C54-titanium disilicide, diffusion of Si-site Ge via Si vacancies, path: the lowest for long-range travel along one line / RPBE (remark: a rival form or path lies close; not checked against measurements) / migration volume (positive if pressure raises the barrier) 1.5 Å³ / slope of the migration barrier with tensile biaxial strain in the (001) plane -7 meV/% / slope of the migration barrier with tensile strain under uniaxial stress along [100] -22 meV/%
third transition state in the aqueous cleavage of the Si-Si bond of SiH2(OH)-SiH2OH (a cluster model of silicon) by OH⁻, 3 further explicit waters, etchant at 1 mol/L, associative path; at this point: H transfer / ωB97M-V/SMD//B3LYP-D4 / intrinsic atomic orbital charge on the central Si 1.36 e / intrinsic atomic orbital charge on the leaving Si 0.39 e
TiAl3 [I4/mmm], Ru on Ti's site / r²SCAN / Bader charge of Ru -2.59 e / magnetic moment of Ru 0.0 μB / relaxation volume -7.3 Å³ / shortest Ru-Al distance 2.66 Å
aqueous cleavage of the Si-O bond of Si(OH)2-O in the ring Si(OH)2O(SiH2O) (a cluster model of strained SiO2) by water, associative mechanism, in pure water, 3 extra water molecules treated explicitly / DLPNO-CCSD(T)/CBS//B3LYP-D4 plus ωB97M-V/SMD solvation (remark: this method missed its lab check) / Gibbs energy barrier at 25 °C (largest rise from the reactants or any minimum reached first) 39.9 kJ/mol / log10 of the Eyring rate per bond in s⁻¹ (25 °C, in pure water) 5.8
WF6 on Mo(110) precovered with 0.5 ML O in threefold hollow sites, (2×1) cell, molecular adsorbate, areal density 0.89 nm⁻² / r2SCAN+rVV10 / shortest bond from adsorbate F to surface Mo 2.17 Å / shortest bond from adsorbate W to surface O 1.97 Å / largest change in W-F bond length on adsorption 0.243 Å
TS2 for cleavage of the Ga–O bond of the Ga2O3 model cluster Ga(OH)F(H2O)-OGa(OH)2(H2O) by H3PO4 in water, 3 further explicit waters, etchant at 1 mol/L, a path on which the metal first binds the new group; at this point: Ga-O breaks / B3LYP-D4/C-PCM / Ga-O distance (bond to the leaving group) 2.682 Å / magnitude of the imaginary frequency 103 cm-1
amorphous In-Ga oxide (In:Ga = 1:2), In atom (neighbours O at 2.11, 2.15, 2.21, 2.23, 2.24 and 2.26 Å; nearest metal Ga at 2.96 Å; 4.46 Å from the defect) at an O vacancy holding two H (charge +1; as H2; the missing O was bonded to 4 Ga; nearest metals Ga at 1.9 Å, Ga at 2.2 Å, Ga at 2.3 Å, Ga at 2.3 Å and Ga at 3.3 Å) / LAK on r2SCAN geometries (remark: not checked against measurements; a learned potential made the glass; the isotropic part lacks core polarization; this form is never the stable one in HSE06) / isotropic ¹¹⁵In hyperfine coupling 29.3 MHz / principal ¹¹⁵In hyperfine value (smallest in size) 27.5 MHz / principal ¹¹⁵In hyperfine value (middle in size) 27.8 MHz / principal ¹¹⁵In hyperfine value (largest in size) 32.7 MHz
cyclo[CH2CH2CH2CH2CHCH]* → cyclo[CH2CH2CH2CHCHCH]* + H* on the Si-terminated (110) surface of Mo3Si / harmonic transition-state theory on optB88-vdW//rev-vdW-DF2 (remark: the same calculation in rev-vdW-DF2 missed its lab check on barriers) / log10 of the forward rate constant in s⁻¹ (200 °C) 6.9 / log10 of the forward rate constant in s⁻¹ (300 °C) 7.7 / log10 of the forward rate constant in s⁻¹ (400 °C) 8.3 / log10 of the backward rate constant in s⁻¹ (300 °C, per site at unit coverages) 8.4 / log10 of the reaction probability per collision from the gas (300 °C) -2.9
H2S adsorbed on amorphous Si3N4 with 4.3 NH2 and 4.3 NH per nm², molecular adsorbate, areal density 0.86 nm⁻² / rev-vdW-DF2//r2SCAN+rVV10 (remark: not checked against measurements; one small patch, and a learned potential made the glass; the surface is metastable, as it has a lower form) / adsorption energy (negative if bound) -0.49 eV
InGaZnO4 in the amorphous state, O atom (bonded to 1 In and 2 Ga; 3.14 Å from the defect) at an O vacancy (charge +2; the missing O was bonded to 3 In and 1 Ga; nearest metals Ga at 2.1 Å, In at 2.3 Å, In at 2.4 Å, In at 2.5 Å and Zn at 3.1 Å) / r²SCAN (remark: not checked against measurements; a learned potential made the glass; includes a lasting rearrangement of the glass; without the cell's charged background, about 0.2 eV higher per unit of positive charge; with the core hole its sign may differ) / initial-state O 1s binding-energy shift (relative to its element's mean in the defect-free film) 0.01 eV / initial-state O 1s binding-energy shift (relative to the same atom without the defect) 0.22 eV
pristine monoclinic HfO2(-111), one impact of a neutral 15 eV Ar atom, incident along the normal, aimed at a point 0.1 Å from the highest atom, which is O, on a line that passes 0.10 Å from O at the top and 1.82 Å from Hf 0.9 Å below the top, slab at 0 K / r2SCAN+rVV10 on r2SCAN geometries (remark: not checked against measurements; one trajectory, not a mean) / lasting energy change (of the relaxed slab and whatever left it, at rest, over the untouched slab and the free projectile) 1.79 eV
amorphous SiO2 surface bearing 4.1 OH groups per nm², reaction Ru(tmm)(CO)3 → Ru(tmm)(CO)2* + CO (Ru(tmm)(CO)3 = tricarbonyl(trimethylenemethane)ruthenium) at a full inhibitor layer of CF3COOH (bound by CF3COOH + OH* → C2O2F3* + H2O; 3.4 per nm²), 1.45 nm² slab cell, gas phase at 10 Pa / transition-state theory on ωB97M-V//r2SCAN+rVV10 (remark: not checked against measurements; an unconfirmed saddle; one patch of a glass that a learned potential made; the separated products may be too high; the slab has a lower form; with estimated vibrations) / log10 of the net rate per site in s⁻¹, ignoring competing reactions (150 °C) -18.5 / log10 of the net rate per site in s⁻¹, ignoring competing reactions (250 °C) -15.3 / log10 of the net rate per site in s⁻¹, ignoring competing reactions (350 °C) -13.1
formation of the HfF3⁺/OH⁻ ion pair in electron collisions with free HfF3(OH) molecules / CCSD(T)//ωB97X-D3(BJ) (remark: not checked against measurements) / thermochemical threshold energy at 0 K 12.07 eV
non-crystalline In–Ga–Zn oxide with [In]:[Ga]:[Zn] = 1:3:2, O atom (bonded to 2 In and 2 Zn; 2.98 Å from the defect) at interstitial H (charge -1; as H on metal; nearest metals Zn at 1.7 Å, Zn at 2.1 Å, Ga at 2.5 Å, In at 3.2 Å and Zn at 3.4 Å) / HSE06 on r2SCAN geometries (remark: such values missed their lab check; a learned potential made the glass; usually not the lowest form at this charge) / quadrupole coupling C_Q of ¹⁷O -2.63 MHz
bare Cu(111) slab, reaction RuCpEt(CO)2 → C9H9O2Ru* + H* (by C-H scission; RuCpEt(CO)2 = dicarbonyl(cyclopentadienyl)(ethyl)ruthenium), 0.88 nm² slab cell, gas phase at 10 Pa / transition-state theory on r2SCAN+rVV10 (remark: this method missed its lab check on sticking probabilities; a lower path may exist; with estimated vibrations) / log10 of the prefactor of the reaction from the adsorbed state in s⁻¹ (250 °C) 11.6 / log10 of the rate constant of the reaction from the adsorbed state in s⁻¹ (250 °C) 0.9
C2H2 on clean Rh(111), molecular adsorbate, areal density 1.01 nm⁻² / rev-vdW-DF2 (remark: the same calculation in r2SCAN+rVV10 missed its lab check) / adsorption energy (negative if bound) -2.84 eV
tetragonal Hf0.5Zr0.5O2 in P42/nmc with Sn at 6.25% of the cation sites and uncompensated O vacancies at 1.56% of the O sites, fully relaxed, single Hf15Zr15Sn2O63 SQS / HSE06 on r2SCAN+rVV10 geometries (remark: the same calculation in r2SCAN+rVV10 missed its lab check) / energy relative to the polar Pca21 phase 35.6 meV per formula unit
elementary step Al(N(CH3)2)3Cl* → Al(N(CH3)2)3* + Cl* over the Al–Rh-terminated (110) surface of RhAl / harmonic transition-state theory on r2SCAN+rVV10//rev-vdW-DF2 (remark: the same calculation in rev-vdW-DF2 missed its lab check on barriers) / log10 of the forward rate constant in s⁻¹ (200 °C) 3.3 / log10 of the forward rate constant in s⁻¹ (300 °C) 5.2 / log10 of the forward rate constant in s⁻¹ (400 °C) 6.5 / log10 of the backward rate constant in s⁻¹ (300 °C, per site at unit coverages) 2.0
4H-silicon carbide [P6₃mc], erbium dopant on a carbon site, 4H structure, erbium relaxes away from the quasi-cubic carbon site, net charge +2, 1 electron unpaired, 1 × 10^20 defects/cm^3, ignoring scattering by free carriers / PBEsol (partly with r2SCAN force constants) + T-matrix and Boltzmann transport (remark: the same calculation in r2SCAN missed its lab check on dopants that give free carriers; leaves out scattering by the defect's spin or reorientation; from a small supercell, whose images affect the defect strongly) / mean phonon-defect scattering rate from the mass change alone (2 THz) 4.0 ns⁻¹ / mean phonon-defect scattering rate from the mass change alone (3 THz) 49 ns⁻¹ / mean phonon-defect scattering rate from the mass change alone (4 THz) 610 ns⁻¹ / mean phonon-defect scattering rate from the mass change alone (6 THz) 140 ns⁻¹ / mean phonon-defect scattering rate from the mass change alone (8 THz) 61 ns⁻¹ / mean phonon-defect scattering rate from the mass change alone (12 THz) 86 ns⁻¹
LuSi [Cmcm], Lu on Si's site / RPBE + dilute-defect thermodynamics (remark: not checked against measurements) / effective (Arrhenius) formation energy at 300 °C (stoichiometric crystal) 4.31 eV / effective (Arrhenius) formation energy at 300 °C (0.2 at.% excess Lu) 0.60 eV / effective (Arrhenius) formation energy at 300 °C (0.2 at.% excess Si) 6.77 eV
NH3OH⁺(aq), singlet, protonated at O on N and amine N; ligand, in any protonation state: hydroxylamine / ωB97M-V/SMD//B3LYP-D4 with 12 explicit outer waters / mean total intrinsic atomic orbital charge on the outer waters 0.28 e
non-crystalline In–Ga–Zn oxide with [In]:[Ga]:[Zn] = 5:1:6, O atom (neighbours Zn at 1.97 Å (which has 4 O), In at 2.08 Å (6 O), In at 2.08 Å (5 O); 2.38 Å from the defect) at interstitial H (charge 0; as H on metal; nearest metals Zn at 1.7 Å, Zn at 1.7 Å, In at 3.0 Å, Ga at 3.3 Å and Zn at 3.7 Å) / HSE06 on r2SCAN geometries (remark: a learned potential made the glass; the structure isn't a minimum in HSE06; this form is never the stable one in HSE06) / isotropic ¹⁷O hyperfine coupling -39.7 MHz / principal ¹⁷O hyperfine value (smallest in size) -17.0 MHz / principal ¹⁷O hyperfine value (middle in size) -17.3 MHz / principal ¹⁷O hyperfine value (largest in size) -84.7 MHz
MgO (magnesium oxide), C_i defect, neutral charge state, spin moment 2 μB, defect density 1×10²⁰ cm⁻³ / r2SCAN + T-matrix and Boltzmann transport (remark: this method missed its lab check; leaves out scattering by the defect's spin or reorientation) / reduction of the lattice thermal conductivity at 300 K 27 % / added thermal resistivity at 300 K 7.0 m K/kW
Sn-substituted InGaZnO4 (R3m, 11.1% of the In sublattice, 1.4×10²¹ cm⁻³), ordered uncharged dopants in a crystal with separate gallium and zinc layers, r2SCAN-optimized lattice of the undoped material, spin-orbit effects ignored / LAK on r2SCAN geometries (remark: not checked against measurements) / shift of the valence band edge on doping (aligned at the host's cores) 0.014 eV / spectral weight kept by the valence band edge 99 % / share of the valence band edge on Sn 0.0 % / shift of the conduction band edge on doping (aligned at the host's cores) -0.116 eV / spectral weight kept by the conduction band edge 98 % / share of the conduction band edge on Sn 4.2 %